DFT results

formula & symmetry & system & theory & remark & defect formation energy [eV] \\
\hline
Al1 Ga2 N3 & Imm2, #44 & neutral gallium on the aluminum site (Ga$_{\mathrm{Al}}$), 30-atom cell, from the pure elements & optB86b-vdW & doubtful: it includes the strain energy of another functional's geometry & 2.0 \\